{"formula": "Pca2_1 Hf0.5Zr0.5O2:Ca with 3.12% Ca on the cation sublattice and 1.56% compensating plus 3.12% uncompensated V_O on the O sublattice", "case": "zero stress, one Zr16Hf15CaO61 special quasirandom structure (SQS)", "xc": "r2SCAN+rVV10", "density [g cm⁻³]": 7.988, "effective polar optical phonon frequency [cm^-1]": 303}
{"formula": "Ti60Ni40 (amorphous)", "case": "spin polarization not included", "xc": "r2SCAN", "remark": "not checked against measurements; a learned potential made the glass", "density [g cm⁻³]": 6.07, "density of states at the Fermi level [states/(eV atom)]": 1}
{"formula": "solid Ti(C7H10FSi)Cl3 (C7H10FSi has SMILES C[Si](C)(F)[c-]1cccc1)", "case": "molecular solid, space group: P-1, formula units per primitive cell: 4", "xc": "rev-vdW-DF2", "density [g cm⁻³]": 1.699}
{"formula": "solid Zr(C14H20OSi2)Br2 (C14H20OSi2 has SMILES C[Si](C)(O[Si](C)(C)[c-]1cccc1)[c-]1cccc1)", "case": "molecular solid, space group: P21/c, formula units per primitive cell: 4", "xc": "rev-vdW-DF2", "density [g cm⁻³]": 1.921, "lattice parameter along the unique axis [Å]": 8.543}
{"formula": "wurtzite ZnO containing 33.3 at.% magnesium relative to total cations", "case": "(0001)-oriented film at +1% biaxial strain, single Zn32Mg16O48 special quasirandom structure", "xc": "r2SCAN+rVV10", "density [g cm⁻³]": 4.758, "effective polar-mode frequency perpendicular to the c-axis [cm^-1]": 435, "effective polar phonon frequency for E ∥ c [cm^-1]": 393}
{"formula": "Pca2_1 ZrO2:Y with 6.25% Y on the cation sublattice and 1.56% compensating plus 3.12% uncompensated V_O on the O sublattice", "case": "zero stress, one Zr30Y2O61 special quasirandom structure (SQS)", "xc": "r2SCAN+rVV10", "density [g cm⁻³]": 5.928, "effective polar optical phonon frequency [cm^-1]": 300}
{"formula": "polar orthorhombic (Pca21) HfO2", "case": "(101) film at -2% biaxial strain", "xc": "r2SCAN+rVV10", "density [g cm⁻³]": 10.803, "effective polar optical phonon frequency [cm^-1]": 325}
{"formula": "Ce-doped polar orthorhombic Hf0.5Zr0.5O2 (Pca2₁) with Ce on 6.25% of cation sites", "case": "(111)-oriented film at +1% biaxial strain, single Hf15Zr15Ce2O64 special quasirandom structure", "xc": "r2SCAN+rVV10", "density [g cm⁻³]": 8.068, "effective polar optical phonon frequency [cm^-1]": 291}
{"formula": "NiSi2", "sg": "Fm-3m", "case": "randomly placed B atoms on Si sites, 5.8 per 100 lattice sites, or 9% of the Si sites", "xc": "PBEsol", "density [g cm⁻³]": 4.92, "volume dilatation referred to a perfect lattice of as many sites (uncertain by no less than 0.5 percentage points) [%]": -3.7}
{"formula": "Ni2Si", "sg": "Pnma, orthorhombic", "case": "random distribution of Si on the Ni sublattice, Ni-site fraction 5%, overall site fraction 3.1/100", "xc": "PBEsol", "density [g cm⁻³]": 7.37, "volume dilatation referred to a perfect lattice of as many sites (uncertain by no less than 0.5 percentage points) [%]": 1.2}
{"formula": "wurtzite GaN containing 4.17 at.% scandium relative to total cations", "case": "zero stress, one Ga46Sc2N48 special quasirandom structure (SQS)", "xc": "r2SCAN+rVV10", "density [g cm⁻³]": 6.011, "effective polar-mode frequency perpendicular to the c-axis [cm^-1]": 555, "effective polar phonon frequency for E ∥ c [cm^-1]": 528}
{"formula": "monoclinic (P21/c) Hf0.5Zr0.5O2 with Si on 6.25% of the cation sites", "case": "clamped to the polar phase's (111) plane at -1% biaxial strain, in its own lowest orientation, one quasi-random Hf15Zr15Si2O64 cell", "xc": "r2SCAN+rVV10", "remark": "the monoclinic phase is strongly distorted", "density [g cm⁻³]": 7.677, "effective polar optical phonon frequency [cm^-1]": 298}
{"formula": "polar orthorhombic (Pca21) HfO2 with La on 6.25% of the cation sites and Ta on 6.25% of the cation sites", "case": "(001) film at +2% biaxial strain, one quasi-random Hf28La2Ta2O64 cell", "xc": "r2SCAN+rVV10", "density [g cm⁻³]": 9.956, "effective polar optical phonon frequency [cm^-1]": 269}
{"formula": "wurtzite GaN containing 33.3 at.% lutetium relative to total cations", "case": "(0001)-oriented film at -1% biaxial strain, single Ga32Lu16N48 special quasirandom structure", "xc": "r2SCAN+rVV10", "density [g cm⁻³]": 7.753, "effective polar-mode frequency perpendicular to the c-axis [cm^-1]": 521, "effective polar phonon frequency for E ∥ c [cm^-1]": 459}
{"formula": "wurtzite GaN containing 16.7 at.% lutetium relative to total cations", "case": "(0001)-oriented film at -1% biaxial strain, single Ga40Lu8N48 special quasirandom structure", "xc": "r2SCAN+rVV10", "density [g cm⁻³]": 7.052, "effective polar-mode frequency perpendicular to the c-axis [cm^-1]": 544, "effective polar phonon frequency for E ∥ c [cm^-1]": 500}
{"formula": "Gd-doped m-ZrO2 (P21/c), 6.25 cat% Gd, with 1.56% compensating O vacancies", "case": "lattice-matched to the polar phase's (001) plane under -3% biaxial strain, own minimum-energy orientation, cation disorder from a single Zr30Gd2O63 SQS", "xc": "r2SCAN+rVV10", "remark": "the monoclinic phase is strongly distorted", "density [g cm⁻³]": 6.147, "effective polar optical phonon frequency [cm^-1]": 350}
{"formula": "monoclinic (P21/c) Hf0.5Zr0.5O2 with Eu on 6.25% of the cation sites and compensating vacancies on 1.56% of the O sites", "case": "stress-free, one quasi-random Hf15Zr15Eu2O63 cell", "xc": "r2SCAN+rVV10", "density [g cm⁻³]": 7.912, "effective polar optical phonon frequency [cm^-1]": 342}
{"formula": "polar Pca2₁ Hf0.5Zr0.5O2 containing Sr on 3.12% of cation sites together with compensating O-site vacancies on 1.56% of O sites", "case": "(111)-oriented film at 0% biaxial strain, single Zr16Hf15SrO63 special quasirandom structure", "xc": "r2SCAN+rVV10", "density [g cm⁻³]": 8.042, "effective polar optical phonon frequency [cm^-1]": 303}
{"formula": "CoSi", "sg": "P213, cubic", "case": "random distribution of Si on the Co sublattice, Co-site fraction 6%, overall site fraction 3.1/100", "xc": "PBEsol", "density [g cm⁻³]": 6.58, "volume dilatation referred to a perfect lattice of as many sites (uncertain by no less than 0.5 percentage points) [%]": 1.8}
{"formula": "Co20Si80 (amorphous)", "case": "quenched from the melt", "xc": "PBEsol", "remark": "not fully relaxed; a learned potential made the glass", "density [g cm⁻³]": 3.93}
{"formula": "ZrO2, tetragonal, S.G. P42/nmc, cation sites 6.25% Ba and 6.25% W", "case": "zero stress, one Zr28Ba2W2O64 special quasirandom structure (SQS)", "xc": "r2SCAN+rVV10", "remark": "the tetragonal cell is distorted, and is tetragonal only on average", "density [g cm⁻³]": 6.288, "effective polar optical phonon frequency [cm^-1]": 225}
{"formula": "La-doped tetragonal ZrO2 (P42/nmc, 6.25% cation substitution, 1.56% of O sites vacant for charge compensation) with dopants sequentially filling adjacent cation planes perpendicular to the b axis of the polar phase", "case": "no external stress, supercell composition Zr30La2O63", "xc": "r2SCAN+rVV10", "remark": "the tetragonal cell is distorted, and is tetragonal only on average", "density [g cm⁻³]": 6.105, "effective polar optical phonon frequency [cm^-1]": 223}
{"formula": "solid Al(C17H30N3)(Me)2 (C17H30N3 has SMILES C1CCC(N=C([N-]C2CCCCC2)N2CCCC2)CC1)", "case": "molecular crystal, space group Pbcn, 4 formula units per primitive cell", "xc": "rev-vdW-DF2", "density [g cm⁻³]": 1.160, "shortest lattice parameter [Å]": 10.015, "second-longest unit-cell edge [Å]": 10.422, "largest lattice constant [Å]": 18.301}
{"formula": "monoclinic (P21/c) ZrO2 with Ta on 12.5% of the cation sites and N on 6.25% of the anion sites", "case": "stress-free, one quasi-random Zr28Ta4O60N4 cell", "xc": "r2SCAN+rVV10", "density [g cm⁻³]": 6.418, "effective polar optical phonon frequency [cm^-1]": 350}
{"formula": "solid Ti(C11H19O4)2(NEt2)2 (C11H19O4 has SMILES CC(C)(C)OC(=O)C=C([O-])OC(C)(C)C)", "case": "molecular crystal, sp. gr. P-1, Z_prim = 4, one ordered configuration of the disordered crystal", "xc": "rev-vdW-DF2", "density [g cm⁻³]": 1.167}
{"formula": "ZrO2, tetragonal, S.G. P42/nmc, cation sites 12.5% Y and 6.25% Mo", "case": "zero stress, one Zr26Y4Mo2O64 special quasirandom structure (SQS)", "xc": "r2SCAN+rVV10", "remark": "the tetragonal cell is distorted, and is tetragonal only on average", "density [g cm⁻³]": 5.984, "effective polar optical phonon frequency [cm^-1]": 250}
{"formula": "Ta2N", "sg": "P-3m1, trigonal", "case": "random distribution of Mo on the Ta sublattice, Ta-site fraction 18%, overall site fraction 12.1/100", "xc": "PBEsol", "remark": "a cell changed shape, which a film might not allow", "density [g cm⁻³]": 14.8, "volume dilatation referred to a perfect lattice of as many sites (uncertain by no less than 0.5 percentage points) [%]": -2.0}
{"formula": "wurtzite Al0.67Sc0.33N containing 8.33 at.% gallium relative to total cations", "case": "(0001)-oriented film at +2% biaxial strain, single Al28Sc16Ga4N48 special quasirandom structure", "xc": "r2SCAN+rVV10", "density [g cm⁻³]": 3.576, "effective polar-mode frequency perpendicular to the c-axis [cm^-1]": 584, "effective polar phonon frequency for E ∥ c [cm^-1]": 443}
{"formula": "polar orthorhombic (Pca21) HfO2 with La on 6.25% of the cation sites and Nb on 6.25% of the cation sites", "case": "zero stress, one Hf28La2Nb2O64 special quasirandom structure (SQS)", "xc": "r2SCAN+rVV10", "density [g cm⁻³]": 9.965, "effective polar optical phonon frequency [cm^-1]": 294}
{"formula": "Mg-doped m-HfO2 (P21/c), 3.12 cat% Mg, with 1.56% compensating O vacancies", "case": "lattice-matched to the polar phase's (111) plane under +2% biaxial strain, own minimum-energy orientation, cation disorder from a single Hf31MgO63 SQS", "xc": "r2SCAN+rVV10", "density [g cm⁻³]": 10.274, "effective polar optical phonon frequency [cm^-1]": 339}
{"formula": "monoclinic (P21/c) HfO2 with Y on 6.25% of the cation sites and compensating vacancies on 1.56% of the O sites", "case": "clamped to the polar phase's (001) plane at -1% biaxial strain, in its own lowest orientation, one quasi-random Hf30Y2O63 cell", "xc": "r2SCAN+rVV10", "density [g cm⁻³]": 9.993, "effective polar optical phonon frequency [cm^-1]": 352}
{"formula": "HfO2, tetragonal, S.G. P42/nmc, cation sites 6.25% La and 3.12% Mo", "case": "zero stress, one Hf29La2MoO64 special quasirandom structure (SQS)", "xc": "r2SCAN+rVV10", "remark": "the tetragonal cell is distorted, and is tetragonal only on average", "density [g cm⁻³]": 10.092, "effective polar optical phonon frequency [cm^-1]": 227}